Simulation summary

r2SCAN predicts that substitutional Sc on the Hf site complexed with substitutional Sr on the Hf site in ordered Hf0.5Zr0.5O2 (Pc) (polar orthorhombic phase, Hf and Zr in alternate (001) planes, charge -1) (remark: such values missed their lab check) has an initial-state O 1s binding-energy shift from the perfect crystal (one atom 3.0 Å from the defect's centre, the lower in value of 2 sorts there) of -0.60 eV, an initial-state O 1s binding-energy shift from the perfect crystal (one atom 3.0 Å from the defect's centre, the higher in value of 2 sorts there) of -0.48 eV, an initial-state O 1s binding-energy shift from the perfect crystal (one atom 3.5 Å from the defect's centre, the lower in value of 2 sorts there) of -0.50 eV, an initial-state O 1s binding-energy shift from the perfect crystal (one atom 3.5 Å from the defect's centre, the higher in value of 2 sorts there) of 0.04 eV, an initial-state O 1s binding-energy shift from the perfect crystal (one atom 3.7 Å from the defect's centre) of -0.14 eV and an initial-state O 1s binding-energy shift from the perfect crystal (one atom 3.8 Å from the defect's centre) of -0.24 eV. r2SCAN gives substitutional Ga on the Zr site complexed with substitutional Nb on the Zr site in monoclinic ZrO2 (charge 0) (remark: such values missed their lab check) an initial-state O 1s binding-energy shift from the perfect crystal (one atom 1.0 Å from the defect's centre) of 0.25 eV, an initial-state O 1s binding-energy shift from the perfect crystal (one atom 1.6 Å from the defect's centre) of -0.08 eV, an initial-state O 1s binding-energy shift from the perfect crystal (one atom 2.5 Å from the defect's centre, the lower in value of 2 sorts there) of -0.07 eV, an initial-state O 1s binding-energy shift from the perfect crystal (one atom 2.5 Å from the defect's centre, the higher in value of 2 sorts there) of 0.58 eV, an initial-state O 1s binding-energy shift from the perfect crystal (one atom 2.7 Å from the defect's centre) of -0.20 eV and an initial-state O 1s binding-energy shift from the perfect crystal (one atom 2.9 Å from the defect's centre) of -0.07 eV.